Calculated properties

According to r²SCAN, ilmenite-type sodium metaniobate has a net magnetic moment μ of 0.0 μB per atom.
At the strained cells' stresses (r²SCAN+rVV10) level, Pb2Bi2O2S3 (C2/m) shows a longitudinal modulus used as AMSET input of 81 GPa.
According to the Bethe-Salpeter equation (on r²SCAN's bands), Ga2Ge2O7 (P21/c) has a lowest singlet exciton binding energy from the Bethe–Salpeter equation of 0.382 eV, an oscillator strength f of the lowest-energy bright exciton, maximized over light polarization of 1.1 per nm³, a total oscillator strength per unit volume of the lowest-energy bright exciton of 0.37 per nm³, an energy spacing from the lowest singlet exciton (S1) to the first nondark one of 0.000 meV and an energy of the first bright exciton relative to the lowest singlet exciton of 54 meV.
At the r²SCAN+rVV10 level, a (011)-oriented In3Sb2Te surface (Immm) shows a vacuum work function of 4.6 eV.
According to r²SCAN, K2SnSb (Pbcm) has a r.m.s. velocity on the Fermi surface of 6.39 10⁵ m/s.
At the r²SCAN level, MgAg4In (C2/m) shows a formation energy from the elements of -0.1 eV per atom.
At the r²SCAN level, CaNi4In6 (I-42m) shows an elastic shear modulus of 48 GPa and an elastic modulus of 121 GPa.
According to r²SCAN, La3Ga5SnO14 (P3) has a bulk modulus K of 137 GPa.
According to r²SCAN+U, Hf2MoO6 (P-1) has a r2SCAN+U BTE phonon MFP at 50% thermal conductivity accumulation at 300 K of 73.7 nm and a r2SCAN+U BTE 4ph share of heat-carrying phonon scattering at T = 300 K of 2.4 %.
According to r²SCAN, γ-Si3N4 (Fd-3m) has a calculated density of 4.03 g/cm³, a decomposition energy (negative if stable) of 161 meV/atom and a cohesive energy per atom of 5.86 eV per atom. In experiments on Si3N4 (Fd-3m), the density is 3.93 g/cm³ (γ, structural data). In experiments on Si3N4 (hexagonal), the cohesive energy is 5.93 eV per atom (atomization energy from thermochemical data at 298 K).
According to r²SCAN, Mg4GeN4 (P-1) has a calculated density of 3.62 g/cm³, a decomposition energy (negative if stable) of 22 meV/atom and a cohesive energy per atom of 4.14 eV per atom.
According to Boltzmann equation in r²SCAN+rVV10, with As's mass set to 121.8, chalcopyrite MgSnAs2 (temperature: 300, grain: 20, mass of: As, mass: 121.8) has a relative coherence contribution to the lattice thermal conductivity at 300 K (BTE, r2SCAN, one element's mass changed) of 0.80 %, a r2SCAN BTE 4ph share of heat-carrying phonon scattering at T = 300 K with mass substitution on one element of 12.9 %, a phonon mean free path at 50% cumulative lattice thermal conductivity at 300 K (BTE, r2SCAN, one element's mass changed) of 386.6 nm, a κph,a (300 K, r2SCAN BTE, modified mass for one atomic species) of 13.35 W/(m·K), a b-direction κph at 300 K from the Peierls–Boltzmann equation at the r²SCAN level, with one element assigned a different atomic mass of 13.35 W/(m·K) and a c-axis lattice thermal conductivity at 300 K from the Boltzmann transport equation in r2SCAN with the atomic mass of one element altered of 14.36 W/(m·K).
According to r²SCAN, alpha-La2WO6 has a formation energy from the elements of -3.3 eV per atom. In experiments on La2WO6 (phase not stated), the formation enthalpy is -2807 kJ/mol.
At the r²SCAN+U level, MgNiSi2O6 (C2/c) (remark: without scattering by spins) shows a κph,a (300 K, r2SCAN+U BTE) of 10.53 W/(m·K), a κ_lat,b (300 K, BTE, r²SCAN+U) of 10.37 W/(m·K), a lattice thermal conductivity along the c axis at 300 K (BTE, r2SCAN+U) of 15.75 W/(m·K), a phonon thermal conductivity κph in the direction where it is highest, from the Boltzmann equation with r2SCAN+U at 300 K of 18.67 W/(m·K) and an average lattice thermal conductivity of the isotopically pure crystal at 300 K (BTE, r2SCAN+U) of 12.94 W/(m·K).
According to r²SCAN+rVV10, Ga3PSe3 (R3m) has an elastic shear modulus of 35 GPa and an elastic modulus of 88 GPa.
According to r²SCAN, Ti8C3N4 (C2/m) has a calculated density of 5.08 g/cm³, a decomposition energy (negative if stable) of 26 meV/atom, a cohesive energy per atom of 6.80 eV per atom and a D(EF) of 0.26 per eV per atom.